Calculations on a niobium substitutional on silicon in pentatitanium trisilicide (Ti$_{5}$Si$_{3}$) [P6$_{3}$/mcm] (chemical potentials bounded by the elemental phases or spontaneous vacancy formation, competing compounds not considered) with optB86b-vdW on r²SCAN geometries (remark: not checked against measurements) yield a dissolution energy of Nb from bulk Nb (Ti-rich) of 1.34 eV and a dissolution energy of Nb from bulk Nb (Si-rich) of 3.41 eV.
With HSE06 on r²SCAN geometries, we obtain for a Ga atom (bonded to 5 O; 3.31 Å from the defect) at interstitial H (charge -1; as H on metal; nearest metals Ga at 1.6 Å, Zn at 1.8 Å, Ga at 3.1 Å, In at 3.2 Å and Ga at 3.3 Å) in In-Ga-Zn oxide (amorphous, 1:3:2 metal atomic ratio) (remark: such values missed their lab check; a learned potential made the glass; usually not the lowest form at this charge) a gallium-71 quadrupolar coupling C_Q of 15.9 MHz.
Calculations on a Ga atom (bonded to 5 O; 3.38 Å from the defect) at interstitial H (charge -1; as H on metal; nearest metals Ga at 1.5 Å, In at 2.3 Å, Ga at 3.2 Å, In at 3.3 Å and Ga at 3.3 Å) in amorphous In-Ga-O with In:Ga = 1:1 with r²SCAN (remark: not checked against measurements; a learned potential made the glass; usually not the lowest form at this charge; without the cell's charged background, about 0.2 eV higher per unit of positive charge; with the core hole its sign may differ) yield a ΔE$_{B}$(Ga 1s, initial state) with respect to the pristine-film Ga average of -0.15 eV and a ΔE$_{B}$(Ga 1s, initial state) with respect to the same site in the defect-free cell of -0.25 eV.
Calculations on surface decomposition of CH$_{2}$NH* to CHNH* + H* on the Al termination of Ni$_{2}$Al$_{3}$(10$\bar{1}$1) with RPBE//rev-vdW-DF2 yield a transition-state energy relative to the adsorbed reactant of 0.78 eV and an apparent activation energy relative to the gas-phase reactant of -1.25 eV.
Calculations on a rhenium substitutional on aluminum in α-alumina (total spin moment of 2 μB in the 0 charge state and 1 μB in the -1 charge state) with DD-r²SCAN (remark: such values missed their lab check) yield a 0 K emission peak width (FWHM) for capture of a CBM electron by the 0 charge state of 0.67 eV and a spectral width of the emission at T = 0 K (h⁺ capture, initial q = -1) of 0.73 eV.
Calculations on Cl-doped 2H-MoS$_{2}$ (P63/mmc) with 1.56% of S sites substituted (5.8×10²⁰ cm⁻³) (no SOC, bulk layered, periodic neutral dopants at the undoped r2SCAN+rVV10 lattice constants, m site) with TASK on r²SCAN+rVV10 geometries (remark: not checked against measurements; another form is close in energy, and other methods may prefer it) yield a computed average energy above E$_{v}$ of the dopant-induced gap band in the majority-spin channel of 0.74 eV, a computed lowest energy of the dopant-induced majority-spin band in the gap, referenced to the top of the valence band of 0.70 eV, a computed top of the spin-up (majority) in-gap impurity band, referenced to the valence band top of 0.78 eV, an electron occupancy of the in-gap impurity band in the majority-spin channel of 100 %, a proportion of the impurity-induced majority-spin gap states residing on chlorine of 9 % and a contribution of the atoms neighboring Cl to the majority-spin in-gap impurity band of 62 %.
With r²SCAN on HSE06 geometries, we obtain for a carbon substitutional on oxygen paired with a magnesium substitutional on zirconium in m-zirconia (charge 0, spin 1, on the O site with 3 Zr at a mean 2.09 Å, about C1 symmetry, nucleus: C with 1 O at 1.32 Å, 3 Zr at 2.36 to 2.71 Å and 1 Mg at 2.40 Å, part of the defect and with the most spin) a Voronoi spin population of the atom of 1.184 electrons.
Calculations on an m-Hf$_{0.5}$Zr$_{0.5}$O$_{2}$ ($\bar{1}$11) slab in vacuum (P21/c, 6 cation layers) (Hf/Zr alternate-plane ordering, clean, 2 Nd-for-Hf substitution and 1 V_O per 44 Å² surface unit cell, dopants in the surface cation plane) with r²SCAN+rVV10 (remark: this method missed its lab check) yield a segregation energy relative to the film centre, negative if favourable of -1.334 eV per Nd.
With rev-vdW-DF2//r²SCAN+rVV10, we obtain for the reaction Mg* + PEt3(g) → Mg(PEt3)* at a top Mg atom (originally bonded to 5 F) on (110) MgF$_{2}$ (surface unit cell of 1.58 nm²) (remark: not checked against measurements) a reaction energy of ligand uptake of -1.40 eV.
Calculations on an intermediate of the gas-phase ligand exchange Cu(dmap)2 + SiH2Cl2 → CuH(dmap) + SiHCl2OCH(CH2N(CH3)2)(CH3) (doublet, with both the old and the new bonds; dmap: 1-dimethylamino-2-propoxide) with ωB97X-D3(BJ) yield a Si-O bond distance (bond that forms during the reaction) of 1.74 angstrom and a bond order (Mayer) of the Si–O bond formed on going from reactants to products of 1.48.
Calculations on Zr single atom on a free-standing 1H-MoTe$_{2}$ monolayer with a single O-for-Te substitution in the top Te layer with rev-vdW-DF2 on r²SCAN+rVV10 geometries (remark: not checked against measurements; assumes that the spin changes freely; at its deepest site the atom has taken the place of one Mo, which it pushed off) yield an out-of-plane migration barrier through the layer, starting at the deepest site of 4.13 eV.
With RPBE//rev-vdW-DF2, we obtain for MoI$_{4}$ + 10/3 SiH$_{3}$CH$_{3}$ → MoSi$_{2}$ + 4/3 SiI$_{3}$CH$_{3}$ + 4 H$_{2}$ + 2 CH$_{4}$, with MoSi$_{2}$ solid and all other species gaseous (remark: this method missed its lab check, putting depositions too far uphill) a reaction energy from total electronic energies of -3.46 eV, a reaction free energy at 200 °C with each gas at 1 bar of -4.63 eV, a reaction free energy at 300 °C with each gas at 1 bar of -4.86 eV and a reaction free energy at 400 °C with each gas at 1 bar of -5.11 eV.